Calculated properties

## Mg-substituted InAlP2 (P-4m2, 6.25% of Al atoms replaced, dopant density 6.8×10²⁰ cm⁻³), ordered alloy, periodically repeated neutral dopants, lattice constants fixed at the undoped r2SCAN values, no SOC
HSE06 on r2SCAN geometries results
remark: not checked against measurements
Fermi level below the valence band edge: 0.218 eV
Fermi level below the conduction band edge: 2.458 eV

## GaAs (F-43m) with Hg on 1.56% of the Ga sites (3.4×10²⁰ cm⁻³), periodic array of neutral dopants, at the undoped r2SCAN lattice, no spin-orbit coupling
TASK on r2SCAN geometries results
remark: not checked against measurements
Fermi level below the valence band edge: 0.138 eV
Fermi level below the conduction band edge: 1.583 eV

## InP (F-43m) with Hg on 3.12% of the In sites (6.1×10²⁰ cm⁻³), periodic array of neutral dopants, at the undoped r2SCAN+rVV10 lattice, no spin-orbit coupling
HSE06 on r2SCAN geometries results
remark: not checked against measurements
Fermi level below the valence band edge (undoped host with as many holes in jellium): 0.185 eV

## F-43m GaSb host with beryllium incorporated at 1.56% of the gallium lattice positions (2.7×10²⁰ cm⁻³), periodically repeated neutral impurity, at the pure host's r2SCAN+rVV10 lattice constants, SOC not included
LAK on r2SCAN geometries results
remark: not checked against measurements
Fermi level below the valence band edge (undoped host with as many holes in rigid bands): 0.164 eV
density of states at the Fermi level (undoped host with as many holes in rigid bands): 2.6e+21 per eV per cm³